Simulation summary

crystal	system	theory	remark	zero-point correction to the activation energy of diffusion [eV]
one boron atom introduced into the amorphous Ti37Al27C36 structure	mean of the model structures	r2SCAN	not checked against measurements; a most stable site has a host atom moved to another place, and a lower one may have been missed; a learned potential made the glass	-0.04